First-principles data

A (10-1)-oriented surface of SnZrCs2Te4 (P2/c) was studied in r2SCAN+rVV10, where its surface formation energy equals 0.26 J/m^2.

The (0001) surface of Ca7Cd2Se3S6 (P-3m1) was studied in r2SCAN+rVV10, where its surface formation energy equals 0.75 J/m^2.

Within r2SCAN meta-GGA, a (100)-oriented surface of In14PtGe6S28 (P-1) (remark: perhaps lowered by a distortion) is found to have a surface formation energy of 0.30 J/m^2.

The (411) surface of Cu17GaP9 (I-4m2) was studied in r2SCAN meta-GGA, where its surface formation energy equals 0.88 J/m^2.

Within r2SCAN meta-GGA, a (111)-oriented surface of BiNa2KTe3 (P2_13) (remark: may be polar) is found to have a surface formation energy of 0.29 J/m^2.

A (0001)-oriented surface of CuBaH (P6_3/mmc) was studied in r2SCAN meta-GGA, where its surface formation energy equals 0.30 J/m^2.

A (10-10)-oriented surface of SnGaLi (P6_3mc) was studied in r2SCAN meta-GGA (remark: perhaps lowered by a distortion), where its surface formation energy equals 0.63 J/m^2.

Within r2SCAN meta-GGA, the (001) surface of VNi5 (P2/m) is found to have a surface formation energy of 1.98 J/m^2.

Within r2SCAN+rVV10, the (110) surface of Y2MgPo4 (Pnma) is found to have a surface formation energy of 0.57 J/m^2.

Within r2SCAN meta-GGA, a (110)-oriented surface of CdMgPN3 (Pna2_1) is found to have a surface formation energy of 1.65 J/m^2.

A (112)-oriented surface of Pd2Sr3B2ON2 (I4/mmm) was studied in r2SCAN+rVV10, where its surface formation energy equals 0.94 J/m^2.

A (20-1)-oriented surface of X1-Lu2SiO5 was studied in r2SCAN meta-GGA, where its surface formation energy equals 1.02 J/m^2.

Within r2SCAN meta-GGA, a (010)-oriented surface of Ag2S (Cmcm) is found to have a surface formation energy of 0.27 J/m^2.

The (001) surface of W7As2 (I4/mmm) was studied in r2SCAN meta-GGA, where its surface formation energy equals 0.13 J/m^2.

Within r2SCAN meta-GGA, a (101)-oriented surface of Fe5MnSi4 (C2/m) is found to have a surface formation energy of 2.10 J/m^2.

Within r2SCAN meta-GGA, a (110)-oriented surface of CuNi2Si (Fm-3m) (no spin) is found to have a surface formation energy of 1.74 J/m^2.